{"compound": "LaB2C2", "space_group": "P4/mbm", "system": "(112) surface", "method": "DFT (r2SCAN)", "WF [eV]": 2.14}
{"compound": "rock-salt zinc monoxide", "method": "the study of doping limits (r2SCAN, against HSE06's band edges)", "E_C − E_F at the n-type doping limit [eV]": -0.46, "p-type pinning energy relative to the VBM [eV]": 0.72, "doping limit (lesser of n-type and p-type) [eV]": -0.46}
{"compound": "Pd17Tl7", "space_group": "P4/mmm", "system": "(001) surface", "method": "DFT (r2SCAN)", "remark": "on the Pd side of (001), next to Pd", "ΔE‡_diss from H2O(g) (r²SCAN) [eV]": 0.37, "kinetic barrier to dissociation of surface-bound H2O with the r2SCAN meta-GGA [eV]": 0.77, "H2O dissociation TS energy (r2SCAN) [eV]": 0.37, "energy of dissociatively adsorbed H2O with adjacent fragments, using the r²SCAN functional [eV]": -0.11}
{"compound": "Cs3ErAs2", "space_group": "#49", "method": "DFT (r2SCAN)", "crystallographic density D_x [g/cm³]": 4.56, "energy relative to the most stable decomposition products [meV per atom]": -7}
{"compound": "hafnium silicon selenide", "space_group": "#139", "method": "r2SCAN+rVV10", "bulk modulus [GPa]": 59}
{"compound": "NiMn3Mo2N6", "space_group": "R3m", "method": "DFT (r2SCAN)", "mean atomic volume [A^3/atom]": 9.6}
{"compound": "PrHg3Te", "space_group": "#63", "method": "DFT (r2SCAN)", "mean atomic volume [A^3/atom]": 28.1}
{"compound": "RhPt3Sb4", "space_group": "#164", "method": "DFT (r2SCAN)", "formation energy per atom [eV per atom]": -0.45}